{"formula": "amorphous HfO2 substrate (OH density 6.7/nm²) after the Mo(NtBu)2(NMe2)2 precursor chemisorbs on O-H* and loses one amido ligand as dimethylamine to leave O-Mo(NtBu)2(NMe2)*", "case": "H2 adsorbed, 2.39 nm² cell, gas at 10 Pa", "xc": "transition-state theory on rev-vdW-DF2//r2SCAN+rVV10", "remark": "not checked against measurements; one patch of a glass that a learned potential made; the reference surface relaxed to a lower form", "base-10 logarithm of the equilibrium fractional coverage of the intact adsorbate at 250 °C, without reactions": -7.6}
{"formula": "α-cristobalite SiO2(101) with a surface Si-H density of 4.9 nm⁻²", "case": "bis(ethylbenzene)molybdenum adsorbed, 1.63 nm² cell, gas at 10 Pa", "xc": "transition-state theory on r2SCAN+rVV10", "remark": "not checked against measurements", "base-10 logarithm of the equilibrium fractional coverage of the intact adsorbate at 250 °C, without reactions": -9.3}